Calculated properties

- amorphous InGaZnO4 (cooled at 270 K/ps), O atom (bonded to 3 In and 1 Ga; 3.36 Å from the defect) at an O vacancy (charge 0; the missing O was bonded to 2 In and 1 Ga; nearest metals Ga at 1.7 Å, In at 2.0 Å, In at 2.5 Å, Zn at 2.9 Å and In at 3.0 Å): HSE06 on r2SCAN geometries (remark: such values missed their lab check; a learned potential made the glass) oxygen-17 quadrupolar coupling C_Q 2.08 MHz